{"compound": "WSe3", "space_group": "Pm-3m", "method": "GFN1-xTB (tight binding)", "mean atomic volume [A^3/atom]": 29.4}
{"compound": "Na2PbBr4", "space_group": "Cmmm", "method": "DFT (r2SCAN)", "mean atomic volume [A^3/atom]": 31.6}
{"compound": "CuGaNi2", "space_group": "No. 123", "method": "PET-OMat-S (machine-learned potential)", "mean atomic volume [A^3/atom]": 11.7}
{"compound": "Ti6PdAg", "space_group": "Pm-3", "method": "EAM (force field)", "mean atomic volume [A^3/atom]": 17.9}
{"compound": "GeLi2PbSSeTe2", "space_group": "No. 8", "method": "DFT-PBEsol", "mean atomic volume [A^3/atom]": 24.7}
{"compound": "CuInSe3Sr", "space_group": "No. 11", "method": "r2SCAN+D3(BJ)", "mean atomic volume [A^3/atom]": 24.1}
{"compound": "Cu4Zn2Al", "space_group": "I4/mmm", "method": "DFT (r2SCAN)", "mean atomic volume [A^3/atom]": 13.6}
{"compound": "Ag3FrP2Rb2", "space_group": "No. 166", "method": "rMS-RPBEl", "mean atomic volume [A^3/atom]": 31.7}